Computed values

Calculations on the surface reaction SiH$_3$N(CH$_3$)$_2$(a) → N(CH$_3$)$_2$(a) + SiH$_3$(a) on (Sc,Si)-terminated ScSi(010) in the c < a < b axis convention with r2SCAN+rVV10//rev-vdW-DF2 (remark: the same calculation in rev-vdW-DF2 missed its lab check; the saddle has no imaginary mode on a rigid slab) yield an E$_a$ from the adsorbed reactant of 0.46 eV and a transition-state energy referenced to the vapor-phase reactant of -1.39 eV.
With transition-state theory with Eckart tunneling on PW6B95-D3(BJ)//ωB97X-D3(BJ), we obtain for the gas-phase reaction WO$_2$Cl$_2$ + CH$_3$C(O)OH → WO$_2$(CH$_3$C(O)O)Cl + HCl (remark: the same calculation in ωB97M-V missed its lab check on rates; a lower saddle may exist) a decadic logarithm of the reaction rate constant in cm³ per molecule per second at 100 °C in the high-pressure limit of -18.8, a decadic logarithm of the reaction rate constant in cm³ per molecule per second at 200 °C in the high-pressure limit of -18.0, a decadic logarithm of the reaction rate constant in cm³ per molecule per second at 300 °C in the high-pressure limit of -17.4 and a decadic logarithm of the reaction rate constant in cm³ per molecule per second at 400 °C in the high-pressure limit of -16.9.
Calculations on an ordered monolayer of the carboxylic acid C19H38O2 (R-COOH → RCOO* + ½ H2, R = octadecyl) on clean Re(0001) (1-molecule cell, 5.08 molecules/nm²) with optB88-vdW on rev-vdW-DF2 geometries (remark: not checked against measurements) yield a reaction energy per molecule relative to the uncoated surface and gas-phase molecules (negative = favorable) of -3.53 eV.
Calculations on H-containing B_Si complex near the SiO$_2$/Si(001) interface (model no. 2) (at a depth of 8.0 Å in the Si from interface 1) with DFT-HSE06 (remark: one site in one model; this method missed its lab check) yield an isotropic 29Si hyperfine splitting constant of the atom bearing the most spin density, in the -1 charge state of -115.5 MHz.
Calculations on Ge diffusion by exchange with a vacancy in Ti$_2$AlN (#194) (on the Al sublattice, in a pair with one Al vacancy) with optB86b-vdW on r2SCAN geometries (remark: the same calculation in r2SCAN missed its lab check) yield a Q at fixed vacancy concentration of 0.57 eV.
Calculations on F on O's site next to S on O's site in α-quartz SiO2 (P3221) (charge 0, spin 1/2, about C1 symmetry, nucleus: S with 2 Si at 2.07 to 2.11 Å, part of the defect, 2.11 Å from the atom with the most spin) with r2SCAN on HSE06 geometries (remark: this charge is never the stable one; the isotropic part lacks core polarization) yield an isotropic ³³S hyperfine constant of 15.7 MHz and a uniaxial hyperfine constant (A∥ − a)/2 of sulfur-33 of 15.4 MHz.
With ωB97M-V//ωB97X-D3(BJ), we obtain for the gas-phase protolysis Ru(CH2CHCH2)2(cod) + HCl → Ru(CH2CHCH2)(cod)Cl + CH3CHCH2 (cod: 1,5-cyclooctadiene) (remark: this method missed its lab check on activation energies) an enthalpy of the singlet transition state for step 2 of 2 relative to the separated reactants at 298 K of 65.6 kJ/mol.
With B2GP-PLYP-D3(BJ)//ωB97X-D3(BJ), we obtain for the gas-phase dissociative electron attachment e⁻ + SiCl3(iPr-amd) → SiCl2(iPr-amd) + Cl⁻ (iPr-amd: N,N'-diisopropylacetamidinato) (remark: not checked against measurements) an E$_{th}$ (thermochemical, 0 K) of 0.97 eV.
Calculations on a Zr atom (bonded to 3 N, H and 5 C, and to O of the surface) of intact adsorbed ZrCp(NMe2)3 on bare monoclinic ZrO2(-111) (coverage 0.75 per nm²) with r2SCAN+rVV10 yield a perpendicular height above the outermost heavy atom of the adsorbate-free substrate of 1.9 Å.
With HSE06 ΔSCF on r2SCAN geometries, we obtain for a Ti-for-Mo substitution next to a S monovacancy (Ti$_{Mo}$–V$_{S}$) in 2H-molybdenum disulfide (2H polytype, at the measured lattice, charge -2, atom: Ti with 5 S at 2.37 to 2.39 Å, part of the defect) (remark: such values missed their lab check, which had only other elements) a Ti 2p core-level shift with respect to Ti_Mo in the -2 charge state of 0.06 eV.
Calculations on the reaction Mo(CH2CHCHCH2)2* → Mo(CH2CHCHCH2)(CH2CHCCH2)* + H* on Mo(110) with harmonic transition-state theory on r2SCAN+rVV10//rev-vdW-DF2 (remark: the same calculation in rev-vdW-DF2 missed its lab check on barriers) yield a log10 k$_{fwd}$ (s⁻¹) at 200 °C of 7.7, a log10 k$_{fwd}$ (s⁻¹) at 300 °C of 8.7, a log10 k$_{fwd}$ (s⁻¹) at 400 °C of 9.4 and a log10 of the reverse rate constant in s⁻¹ at 300 °C, per site at unit coverages of 4.6.
With HSE06//r2SCAN+rVV10, we obtain for (111)-oriented bixbyite-phase Y$_2$O$_3$ with HBr adsorbed on its previously bare surface at an areal density of 1.5 nm⁻² (surface unit cell of 1.94 nm²) a change in the vacuum level from the unmodified surface, with potentials aligned deep in the slab of 0.34 eV.
With a mean-field microkinetic model on optB88-vdW//rev-vdW-DF2 (worse than guessing on published processes), we obtain for thermal ALD of rhodium on Rh(100) with [RhCl(PF3)2]2 as the precursor and H2 as the co-reactant (doses: 10 Pa for 2 s then 100 Pa for 10 s, with 5 s purges) (remark: this model missed its lab check; unlimited, CVD-like growth from an endless supply of gas, with solid Rh2P favoured) a net areal density of Rh atoms added per cycle at 400 °C of 0.91 atoms/nm².
Calculations on a Pd-for-Al substitution (Pd$_{Al}$) in wurtzite aluminum nitride (#186) (in the q = -3 charge state) with DFT-PBEsol (remark: from a small supercell, whose images affect the defect strongly; rough, as an atom is too loosely held to be harmonic) yield a k$_{stretch}$(Pd–N) for the nearest N of 5.6 eV/Å², a bond-stretching force constant between palladium and its 2nd closest nitrogen atom of 4.7 eV/Å² and a k$_{stretch}$(Pd–N) for the 3rd–4th nearest N of 2.5 eV/Å².
Calculations on Sn-substituted Pca2₁ HfO$_2$, 6.25% of cation sites (Hf$_{30}$Sn$_2$O$_{64}$ SQS supercell, one configuration, matched to the polar phase's (111) plane at +2% biaxial strain, own lowest-energy orientation) with r2SCAN+rVV10 yield a cell volume per cation of 33.92 Å³ and an average in-plane stress (positive = tensile, negative = compressive) of 6.2 GPa.
With PBEsol on r2SCAN geometries, we obtain for La impurity in gold (Au) (#225) (remark: the same calculation in r2SCAN missed its lab check on differences between solutes) an activation energy for vacancy-mediated diffusion at equilibrium, referenced to the most stable site of 0.76 eV.